DFT results

| Crystal | Symmetry | System | Functional | Calculated Eg [eV] |
|---|---|---|---|---|
| AsTaO4 | No. 65 | fixed SbTaO4 cell | optB86b-vdW | 1.4 |